With r²SCAN+rVV10 with HSE06 band edges, we obtain for R-3m MgB9N(0001) on I41/amd SrCu2O2(100) a band offset VBM(MgB9N) − VBM(SrCu2O2) of -0.0463 eV and a band offset CBM(MgB9N) − CBM(SrCu2O2) of -0.786 eV.
With r²SCAN+rVV10, we obtain for cubic BaO(100) deposited on cubic BP(100) a minimum interfacial distance of 1.35 Å and an interface dipole of -3.40 eV.
Calculations on tetragonal SnO2(110) covered by orthorhombic AlO2H(100) with r²SCAN+rVV10 with HSE06 band edges yield a band offset VBM(AlO2H) − VBM(SnO2) of -0.136 eV and a band offset CBM(AlO2H) − CBM(SnO2) of 4.86 eV.
With r²SCAN+U, we obtain for the (0001) surface of La2ZnNiO6 in R-3 (no spin) a specific surface energy of 1.47 J/m2.
Calculations on cubic PbS(100) covered by orthorhombic FeB(110) with r²SCAN+rVV10 with HSE06 band edges (remark: this method failed a lab check: a barrier's change between two metals on one substrate) yield a p-SBH of 0.361 eV.
With HSE06 + spin-orbit coupling, we obtain for the InAs/AlGaSb (75% Al) heterojunction, strained to GaSb (001) a band offset CBM(Al0.75Ga0.25Sb) − CBM(InAs) of 1.39 eV, a band offset VBM(InAs) − VBM(Al0.75Ga0.25Sb) of -0.300 eV, a calculated Eg(InAs) of 0.263 eV and a calculated Eg(Al0.75Ga0.25Sb) of 1.35 eV.
With r²SCAN+rVV10 with HSE06 band edges, we obtain for Im-3m Na(110) on Pm-3m TlBr(110) (remark: this method failed a lab check: a barrier's change between two metals on one substrate) an n-SBH of -0.466 eV and a p-SBH of 2.32 eV.
Calculations on tetragonal BaS3(101) covered by trigonal Ge2As2Te5(0001), fit 2 with r²SCAN+rVV10 with HSE06 band edges yield a band offset VBM(Ge2As2Te5) − VBM(BaS3) of 0.711 eV and a band offset CBM(Ge2As2Te5) − CBM(BaS3) of -1.29 eV.
With r²SCAN+rVV10, we obtain for hexagonal Ti2AlN(0001) deposited on rhombohedral Ga2O3(0001) (remark: this method failed a lab check: work of separation) a W_sep of 2.88 J/m2.
With r²SCAN+rVV10, we obtain for hexagonal ZrB2(11-20) deposited on orthorhombic ZrO2(100) (remark: this method failed a lab check: work of separation) a W_sep of 2.39 J/m2.
With r²SCAN+rVV10, we obtain for R-3m Ti8C5(01-12) on Cmcm DyCl3(001) (remark: this method failed a lab check: work of separation) a W_sep of 0.585 J/m2.
With r²SCAN+rVV10, we obtain for cubic Ni(111) deposited on hexagonal MoSe2(0001) a minimum interfacial distance of 2.27 Å and an interface dipole of 0.262 eV.
With HSE06 + spin-orbit coupling, we obtain for the In0.25Al0.5625Ga0.1875As/AlGaAs (62.5% Al) heterojunction, strained to GaAs (001) a band offset CBM(Al0.625Ga0.375As) − CBM(In0.25Al0.5625Ga0.1875As) of 0.0395 eV, a band offset VBM(In0.25Al0.5625Ga0.1875As) − VBM(Al0.625Ga0.375As) of 0.137 eV, a calculated Eg(In0.25Al0.5625Ga0.1875As) of 1.78 eV and a calculated Eg(Al0.625Ga0.375As) of 1.95 eV.
With r²SCAN, we obtain for a-HfO2 with a Mo overlayer (remark: a learned potential made the glass) a Φm,vac (separated metal slab) of 4.02 eV and a work of separation W_sep without relaxation of 2.77 J/m2.
With r²SCAN+rVV10, we obtain for rhombohedral RbTmS2(10-14) deposited on cubic KZnF3(110) a W_sep of 0.523 J/m2, a minimum interfacial distance of 2.20 Å and an interface dipole of 0.116 eV.
Calculations on cubic CdS(110) deposited on monoclinic As2Te3(201) with r²SCAN+rVV10 yield a W_sep of 0.279 J/m2, a minimum interfacial distance of 2.99 Å and an interface dipole of 0.559 eV.
Calculations on monolayer GaGeTe stacked on monolayer MoSe2 with HSE06 with r²SCAN's spin-orbit shift yield a calculated Eg(MoSe2) of 1.79 eV and a calculated Eg(GaGeTe) of 1.58 eV.
With r²SCAN+rVV10 with HSE06 band edges, we obtain for P-62m SrAs(10-10) on I-42d CuGaSe2(101) a band offset VBM(SrAs) − VBM(CuGaSe2) of 0.0640 eV and a band offset CBM(SrAs) − CBM(CuGaSe2) of -0.728 eV.
Calculations on trigonal Ta2C(0001) deposited on cubic LuMg(100) with r²SCAN+rVV10 yield a W_sep of 3.21 J/m2, a minimum interfacial distance of 2.89 Å and a contact potential difference of 1.82 eV.
Calculations on a-Al2O3 with an Ag3W overlayer with r²SCAN (remark: a learned potential made the glass; this method failed a lab check: effective work function on HfO₂) yield an effective workfunction Φ_eff of 4.15 eV.
With r²SCAN+rVV10 with HSE06 band edges, we obtain for hexagonal MoTe2(0001) covered by cubic Na2Se(111) a band offset VBM(Na2Se) − VBM(MoTe2) of 0.229 eV and a band offset CBM(Na2Se) − CBM(MoTe2) of 1.97 eV.
With r²SCAN+rVV10, we obtain for P4/nmm Bi2OS2(001) on F-43m GaP(100) a W_sep of 0.734 J/m2, a minimum interfacial distance of 2.43 Å and an interface dipole of -0.462 eV.
With r²SCAN+rVV10, we obtain for rhombohedral CdCN2(01-12) deposited on orthorhombic Ta3N5(110) a W_sep of 1.61 J/m2, a minimum interfacial distance of 2.21 Å and an interface dipole of -1.13 eV.
With HSE06 + spin-orbit coupling, we obtain for the InAlN (12.5% In)/AlGaN (56.25% Al) heterojunction, strained to GaN (0001) a band offset CBM(Al0.5625Ga0.4375N) − CBM(In0.125Al0.875N) of 0.00631 eV, a calculated Eg(In0.125Al0.875N) of 4.34 eV and a calculated Eg(Al0.5625Ga0.4375N) of 4.22 eV.
With r²SCAN, we obtain for orthorhombic RbFe2Te3(130) surface in No. 63 a specific surface energy of 0.13 J/m2.
With r²SCAN+rVV10, we obtain for Fm-3m YP(100) on P4/nmm CaHI(001) a minimum interfacial distance of 3.31 Å and an interface dipole of 0.625 eV.
Calculations on hexagonal Ti2AlC(0001) deposited on orthorhombic Ag3PSe4(010) with r²SCAN+rVV10 yield a minimum interfacial distance of 2.41 Å and an interface dipole of 0.0954 eV.
Calculations on cubic SnTe(100) covered by orthorhombic InBr(010) with r²SCAN+rVV10 with HSE06 band edges yield a band offset VBM(InBr) − VBM(SnTe) of -0.661 eV and a band offset CBM(InBr) − CBM(SnTe) of 0.390 eV.
With r²SCAN, we obtain for Ti3Mo on amorphous ZrO2 (remark: a learned potential made the glass) a Φm,vac (separated metal slab) of 3.67 eV and a work of separation W_sep without relaxation of 4.29 J/m2.
Calculations on cubic Cu(100) deposited on cubic CsHgF3(100) with r²SCAN+rVV10 yield a minimum interfacial distance of 2.01 Å and an interface dipole of 0.154 eV.
With r²SCAN+rVV10, we obtain for I4/mcm W2B(101) on P-62m Pt2Ge(10-10) a W_sep of 4.45 J/m2, a minimum interfacial distance of 2.12 Å and a contact potential difference of -0.637 eV.
Calculations on the SrGeO3/Sr0.5Pb0.5TiO3 heterojunction, strained to SrTiO3 (001) with a dielectric-dependent hybrid + spin-orbit coupling yield a band offset VBM(SrGeO3) − VBM(Sr0.5Pb0.5TiO3) of -1.06 eV, a calculated Eg(SrGeO3) of 2.21 eV and a calculated Eg(Sr0.5Pb0.5TiO3) of 2.54 eV.